Calculated properties

SCAN+rVV10 gives MgRh5 [R32] (at 6 GPa) a calculated E_gap of 0.00 eV.